Computed values

With HISS+SOC, we obtain for monoclinic AuTlI2Br2 (C2/c) (remark: doubtful: it includes the strain energy of another functional's geometry) a mixing energy relative to AuTlBr4 and AuTlI4 in the C2/m structure of -1.233 meV per atom.